crystal  space group  functional  atomic volume [A^3/atom]
Ra2SrHf2O7  I4/mmm  PET-MAD-S 1.6 (machine-learned potential)  16